Computed values

(10-10)-oriented BiSn₃Te₄ surface [R-3m], 4.0 Å film / HSE06 hybrid DFT / calculated band gap E_g 0.00 eV
TiTa [P4/nmm], (100) surface, 11.4 Å film / DFT-LDA / D(E) averaged from about 0.2 eV below to about 0.2 eV above E_F 1.599 states/eV per atom
CuGe₄Pt₃Y₂ [P-4m2] / r2SCAN+SOC / D(E) averaged from about 0.4 eV below to about 0.4 eV above E_F 0.399 states/eV per atom
CrMoN₄W₂ [P-6m2], point defect Cᵢ[0], 32-atom cell / r2SCAN meta-GGA / D(E) averaged from about 0.4 eV below to about 0.4 eV above E_F 0.489 states/eV per atom
Ruddlesden-Popper O₄Sr₂Ti, point defect Ce_Ti, 1 in 5 / DFT (PBEsol) / unit-cell edge length a 3.972 Å / lattice constant c 12.53 Å / average nearest-neighbor distance at the 6-coordinate dopant site 2.161 Å / relative change in volume per atom 5.564 %
SiV₅ [Cmmm] / r2SCAN+D3(BJ) / atomic volume 12.8 Å3/atom
CuInSiO4 [Imma], Al substituting for Si, 1 in 6 / r2SCAN meta-GGA / substitutional energy -0.21 eV
CuFe₃Ni₂ [C2] / HSEsol / net magnetization 1.82 μ_B/atom
Al2PAs [P-6m2], S substituting for As, 1 in 9 / r2SCAN+SOC (remark: doubtful: it includes the strain energy of another functional's geometry) / substitutional energy -1.50 eV
AsCNbTa [P-3m1], point defect Sn_As, 1 in 8 / DFT (PBEsol) / substitutional energy 1.57 eV
Rh5Sn [C2/m], (010) surface, 3.9 Å film / DFT-LDA / D(E) averaged from about 0.2 eV below to about 0.2 eV above E_F 2.048 states/eV per atom
(100)-oriented Co₂Ga₅Sr surface [Immm], 7.9 Å film / HSE06 hybrid DFT / vacuum work function 4.15 eV
HfTi3Sn2 [Amm2] / PET-OMAD-S (machine-learned potential) / atomic volume 18.7 Å3/atom
6R-TaSe2 [R3m], Cr substituting for Ta (site 1 of 2), 1 in 8 / r2SCAN+rVV10 (remark: doubtful: the cells may differ in a second way, such as a distortion that only some of them made, so their differences needn't come from the stated change) / D(E) averaged from about 0.4 eV below to about 0.4 eV above E_F 0.438 states/eV per atom
(111)-oriented NNi₈ surface [Fm-3m], 16.4 Å film / DFT (PBEsol) / vacuum work function 5.36 eV
Ca2SnTe3 [P-3m1], (10-10) surface, 11.6 Å film / HISS (remark: doubtful: it includes the strain energy of another functional's geometry) / surface energy 0.65 J m-2